hexagonal ScWC2 [P6_3/mmc] by r²SCAN => magnetic moment 0.00 Bohr magnetons per atom
GaGe2AsTe6 [R3] by r²SCAN+rVV10 => magnetic moment 0.00 Bohr magnetons per atom
tetragonal Hg2SiP2S [I-4m2] by r²SCAN => magnetic moment 0.00 Bohr magnetons per atom
rhombohedral ScInN2 [R-3m] by r²SCAN+rVV10 => magnetic moment 0.00 Bohr magnetons per atom
tetragonal TiNi4H [P4/m] by r²SCAN => magnetic moment 0.00 Bohr magnetons per atom
rhombohedral NaPt2S3 [R-3m] by optB86b-vdW => magnetic moment 0.00 Bohr magnetons per atom
triclinic La2NiTiO6 [P-1] by r²SCAN => magnetic moment 0.00 Bohr magnetons per atom
trigonal CsLi2Tl2ScF8 [P-3m1] by r²SCAN => magnetic moment 0.00 Bohr magnetons per atom
orthorhombic ScNiH3 [Cmcm] by r²SCAN (remark: the magnetic order is undecided) => magnetic moment 0.14 Bohr magnetons per atom
tetragonal MgGa2SnAs4 [I-4] by r²SCAN+rVV10 => magnetic moment 0.00 Bohr magnetons per atom
rhombohedral RbCd7Tl3In3Sb13 [R3m] by r²SCAN+rVV10 => magnetic moment 0.00 Bohr magnetons per atom
trigonal TmCuTe2 [P3m1] by r²SCAN+rVV10 (remark: 4f moments left out) => magnetic moment 0.00 Bohr magnetons per atom
orthorhombic DyBiO2Cl2 [Pmma] by HSE (remark: 4f moments left out) => magnetic moment 0.00 Bohr magnetons per atom
NbNOF6 [P-1] by r²SCAN+rVV10 => magnetic moment 0.00 Bohr magnetons per atom
monoclinic PtSi2As2 [P2_1/c] by r²SCAN => magnetic moment 0.00 Bohr magnetons per atom
rhombohedral Zn2Sn3Te5 [R3m] by r²SCAN+rVV10 => magnetic moment 0.00 Bohr magnetons per atom